Simulation summary

According to PET-OMat-S (machine-learned potential), intermetallic Sc2ZrIn (Pmm2) has a bulk modulus of 65 GPa.
At the HSE06 level, intermetallic AuAg2Zn (P4/mmm) shows a bulk modulus of 105 GPa.